Crystal	Space group	Method	Result
ordered Sc₃SbTe₁.₅Se₀.₅	C2/m	r²SCAN	5s-projected electron count per Te site in the occupied bands 1.7; Te 5s-band center vs. EF (occupied states) -12.62 eV; 5p-projected electron count per Te site in the occupied bands 4.7; Te 5p-band center vs. EF (occupied states) -4.24 eV; 4p-projected electron count per Se site in the occupied bands 4.7; Se 4p-band center vs. EF (occupied states) -5.38 eV
elpasolite Rb₂NaYF₆	-	r²SCAN	4p-projected electron count per Rb site in the occupied bands 6.0; normalized first moment of the occupied Rb 4p projected density of states about the VBM -6.92 eV; 4d-projected electron count per Y site in the occupied bands 1.1; normalized first moment of the occupied Y 4d projected density of states about the VBM -1.31 eV; 2p-projected electron count per F site in the occupied bands 5.7; normalized first moment of the occupied F 2p projected density of states about the VBM -0.68 eV
Ag2 Cu1 O4 P1	P1	r²SCAN	4d-projected electron count per Ag site in the occupied bands 9.9; normalized first moment of the occupied Ag 4d projected density of states about the VBM -2.91 eV; 3d-projected electron count per Cu site in the occupied bands 9.6; normalized first moment of the occupied Cu 3d projected density of states about the VBM -1.24 eV; 3p-projected electron count per P site in the occupied bands 1.1; normalized first moment of the occupied P 3p projected density of states about the VBM -6.98 eV
NiAu2InO6	C2/c	r2SCAN+U	3d-projected electron count per Ni site in the occupied bands 8.1; normalized first moment of the occupied Ni 3d projected density of states about the VBM -3.49 eV; 5d-projected electron count per Au site in the occupied bands 8.7; normalized first moment of the occupied Au 5d projected density of states about the VBM -3.95 eV; 5s-projected electron count per In site in the occupied bands 0.6; normalized first moment of the occupied In 5s projected density of states about the VBM -5.19 eV
F12 Mn1 Sb2	P1̄	r2SCAN+U+rVV10	2p-projected electron count per F site in the occupied bands 5.6; normalized first moment of the occupied F 2p projected density of states about the VBM -3.57 eV
Ni1 O6 Pr2 Zr1	P2₁/c	r2SCAN+U	5d-projected electron count per Pr site in the occupied bands 1.2; normalized first moment of the occupied Pr 5d projected density of states about the VBM -2.70 eV; 3d-projected electron count per Ni site in the occupied bands 8.2; normalized first moment of the occupied Ni 3d projected density of states about the VBM -2.29 eV; 4d-projected electron count per Zr site in the occupied bands 1.8; normalized first moment of the occupied Zr 4d projected density of states about the VBM -3.10 eV
C₁₄H₁₈BrNO₃S	P1̄	r2SCAN+rVV10	2p-projected electron count per N site in the occupied bands 3.3; normalized first moment of the occupied N 2p projected density of states about the VBM -4.36 eV; 3p-projected electron count per S site in the occupied bands 1.6; normalized first moment of the occupied S 3p projected density of states about the VBM -7.00 eV; 4p-projected electron count per Br site in the occupied bands 5.1; normalized first moment of the occupied Br 4p projected density of states about the VBM -1.74 eV
In1 S6 Sr5	C2/m	r2SCAN+rVV10	5s-projected electron count per In site in the occupied bands 1.4; normalized first moment of the occupied In 5s projected density of states about the VBM -4.16 eV; 5p-projected electron count per In site in the occupied bands 1.3; 3p-projected electron count per S site in the occupied bands 5.3; normalized first moment of the occupied S 3p projected density of states about the VBM -2.81 eV
Ce1 Cs2 Se4 Th1	P2/m	r2SCAN+rVV10	5f-projected electron count per Th site in the occupied bands 0.5; Th 5f-band center vs. EF (occupied states) -3.41 eV; 4p-projected electron count per Se site in the occupied bands 4.7; Se 4p-band center vs. EF (occupied states) -3.91 eV
Cd1 Cl2 I2 Rb2	Ama2	r2SCAN+rVV10	3p-projected electron count per Cl site in the occupied bands 5.7; normalized first moment of the occupied Cl 3p projected density of states about the VBM -1.55 eV
TiAuGa	F-43m	r²SCAN	3d-projected electron count per Ti site in the occupied bands 2.8; normalized first moment of the occupied Ti 3d projected density of states about the VBM -1.53 eV; 5d-projected electron count per Au site in the occupied bands 9.4; normalized first moment of the occupied Au 5d projected density of states about the VBM -5.59 eV; 4s-projected electron count per Ga site in the occupied bands 1.3; normalized first moment of the occupied Ga 4s projected density of states about the VBM -6.29 eV
PrInO3	Pnma	r²SCAN	5d-projected electron count per Pr site in the occupied bands 1.2; normalized first moment of the occupied Pr 5d projected density of states about the VBM -2.20 eV; 5s-projected electron count per In site in the occupied bands 0.5; normalized first moment of the occupied In 5s projected density of states about the VBM -4.78 eV; 5p-projected electron count per In site in the occupied bands 0.7; normalized first moment of the occupied In 5p projected density of states about the VBM -2.75 eV
Bi1 La3	Pm3̄m	r2SCAN+rVV10	5d-projected electron count per La site in the occupied bands 2.3; La 5d-band center vs. EF (occupied states) -1.28 eV; 4f-projected electron count per La site in the occupied bands 0.1; La 4f-band center vs. EF (occupied states) -0.97 eV; 6s-projected electron count per Bi site in the occupied bands 1.6; Bi 6s-band center vs. EF (occupied states) -11.03 eV
Br6 Pb1 Tl4	R3̄c	r2SCAN+rVV10	6s-projected electron count per Tl site in the occupied bands 2.0; normalized first moment of the occupied Tl 6s projected density of states about the VBM -3.75 eV; 6p-projected electron count per Tl site in the occupied bands 0.8; 6s-projected electron count per Pb site in the occupied bands 1.9; normalized first moment of the occupied Pb 6s projected density of states about the VBM -6.46 eV; 6p-projected electron count per Pb site in the occupied bands 1.4
ordered K₀.₅Na₀.₅CuSe	P3̄m1	r²SCAN	3p-projected electron count per K site in the occupied bands 6.0; normalized first moment of the occupied K 3p projected density of states about the VBM -14.99 eV; 3d-projected electron count per Cu site in the occupied bands 9.8; normalized first moment of the occupied Cu 3d projected density of states about the VBM -2.48 eV; 4p-projected electron count per Se site in the occupied bands 5.1; normalized first moment of the occupied Se 4p projected density of states about the VBM -3.73 eV
Ag2 Au9 Cu1	P4/mmm	r²SCAN	3d-projected electron count per Cu site in the occupied bands 9.8; Cu 3d-band center vs. EF (occupied states) -2.27 eV; 4d-projected electron count per Ag site in the occupied bands 9.9; Ag 4d-band center vs. EF (occupied states) -4.57 eV; 5d-projected electron count per Au site in the occupied bands 9.8; Au 5d-band center vs. EF (occupied states) -4.43 eV
Au1 Mn1 Ti2	P4/mmm	r²SCAN	3d-projected electron count per Ti site in the occupied bands 2.9; Ti 3d-band center vs. EF (occupied states) -1.82 eV; 3d-projected electron count per Mn site in the occupied bands 5.7; Mn 3d-band center vs. EF (occupied states) -2.77 eV; 5d-projected electron count per Au site in the occupied bands 9.6; Au 5d-band center vs. EF (occupied states) -5.39 eV
ScCu9In2	R-3m	r²SCAN	3d-projected electron count per Sc site in the occupied bands 1.8; Sc 3d-band center vs. EF (occupied states) -2.25 eV; 3d-projected electron count per Cu site in the occupied bands 9.8; Cu 3d-band center vs. EF (occupied states) -3.16 eV; 5s-projected electron count per In site in the occupied bands 1.2; In 5s-band center vs. EF (occupied states) -5.89 eV
Ca2 La7	P3̄1m	r²SCAN	5d-projected electron count per La site in the occupied bands 2.4; La 5d-band center vs. EF (occupied states) -0.87 eV; 4f-projected electron count per La site in the occupied bands 0.1; La 4f-band center vs. EF (occupied states) -0.65 eV
La2 Pd2 Zn3	C2/m	r²SCAN	3d-projected electron count per Zn site in the occupied bands 10; Zn 3d-band center vs. EF (occupied states) -7.39 eV
Ba1 N1 O1 Y1	Pca2₁	r²SCAN	5p-projected electron count per Ba site in the occupied bands 5.8; normalized first moment of the occupied Ba 5p projected density of states about the VBM -11.92 eV; 4d-projected electron count per Y site in the occupied bands 1.6; normalized first moment of the occupied Y 4d projected density of states about the VBM -1.39 eV; 2p-projected electron count per O site in the occupied bands 5.2; normalized first moment of the occupied O 2p projected density of states about the VBM -2.27 eV
La2 Sn1 Y1	P4/mmm	r²SCAN	5s-projected electron count per Sn site in the occupied bands 1.3; Sn 5s-band center vs. EF (occupied states) -7.28 eV; 5p-projected electron count per Sn site in the occupied bands 3.0; Sn 5p-band center vs. EF (occupied states) -2.05 eV
La4 O12 Zr3	P1̄	r²SCAN	5d-projected electron count per La site in the occupied bands 1.1; normalized first moment of the occupied La 5d projected density of states about the VBM -2.25 eV; 4f-projected electron count per La site in the occupied bands 0.2; normalized first moment of the occupied La 4f projected density of states about the VBM -1.21 eV; 4d-projected electron count per Zr site in the occupied bands 1.7; normalized first moment of the occupied Zr 4d projected density of states about the VBM -2.67 eV
LiAgCu2Br4	I-42m	r2SCAN+rVV10	4d-projected electron count per Ag site in the occupied bands 9.9; normalized first moment of the occupied Ag 4d projected density of states about the VBM -3.34 eV; 3d-projected electron count per Cu site in the occupied bands 9.9; normalized first moment of the occupied Cu 3d projected density of states about the VBM -0.88 eV; 4p-projected electron count per Br site in the occupied bands 5.6; normalized first moment of the occupied Br 4p projected density of states about the VBM -4.16 eV
Ca2 O6 Pt1 Sn1	P2₁/c	r²SCAN	5d-projected electron count per Pt site in the occupied bands 7.6; normalized first moment of the occupied Pt 5d projected density of states about the VBM -3.74 eV; 5s-projected electron count per Sn site in the occupied bands 0.6; normalized first moment of the occupied Sn 5s projected density of states about the VBM -7.57 eV; 5p-projected electron count per Sn site in the occupied bands 0.9; normalized first moment of the occupied Sn 5p projected density of states about the VBM -5.01 eV
In1 N1 Ti1 Zr2	P4/mmm	r²SCAN	5p-projected electron count per In site in the occupied bands 2.5; In 5p-band center vs. EF (occupied states) -2.65 eV; 2p-projected electron count per N site in the occupied bands 4.1; N 2p-band center vs. EF (occupied states) -5.21 eV
Ag1 Al1 La4	P2₁/m	r²SCAN	3p-projected electron count per Al site in the occupied bands 2.0; Al 3p-band center vs. EF (occupied states) -1.33 eV
Ca1 Mn1 Se2	P3̄m1	r²SCAN	3d-projected electron count per Mn site in the occupied bands 5.3; normalized first moment of the occupied Mn 3d projected density of states about the VBM -2.91 eV; 4p-projected electron count per Se site in the occupied bands 5.2; normalized first moment of the occupied Se 4p projected density of states about the VBM -2.41 eV
ordered Mg₀.₈Zn₀.₂Pd₃	P4/mmm	r²SCAN	4d-projected electron count per Pd site in the occupied bands 9.5; Pd 4d-band center vs. EF (occupied states) -2.59 eV; 3d-projected electron count per Zn site in the occupied bands 10; Zn 3d-band center vs. EF (occupied states) -7.00 eV
CoFeCm₂O₆	P2₁/c	r2SCAN+U	number of electrons in occupied 5f states per curium atom 7.1; occupied Cm 5f band center relative to the VBM -1.08 eV; 2p-projected electron count per O site in the occupied bands 5.0; normalized first moment of the occupied O 2p projected density of states about the VBM -3.08 eV
Br1 Cl2 Sc2	C2/m	r2SCAN+rVV10	3d-projected electron count per Sc site in the occupied bands 1.7; normalized first moment of the occupied Sc 3d projected density of states about the VBM -2.20 eV; 4p-projected electron count per Br site in the occupied bands 5.3; normalized first moment of the occupied Br 4p projected density of states about the VBM -4.99 eV; 3p-projected electron count per Cl site in the occupied bands 5.5; normalized first moment of the occupied Cl 3p projected density of states about the VBM -5.35 eV
Li-exchanged natrolite (Li₂Al₂Si₃O₁₀·2H₂O)	-	r²SCAN	2p-projected electron count per O site in the occupied bands 5.2; normalized first moment of the occupied O 2p projected density of states about the VBM -2.48 eV